1. gallium(III) arsenide, V$_{\mathrm{As}}$–Se$_{\mathrm{As}}$, net spin 0 μB at charge 0 and 1 μB at charge -1: HISS (remark: one charge is never the lowest (negative U); the same atoms are lower as another defect; it has rearranged away from the named sites; one vibration describes it poorly; such values missed their lab check) Huang-Rhys parameter for charge state 0, from the relaxed geometry of charge state -1 49, energy of the effective phonon mode at charge 0, 1D configuration coordinate for the 0/-1 transition 12 meV, Huang-Rhys parameter for charge state -1, from the relaxed geometry of charge state 0 91, energy of the effective phonon mode at charge -1, 1D configuration coordinate for the 0/-1 transition 10 meV, emission FWHM at 0 K for hole capture in charge state -1 0.07 eV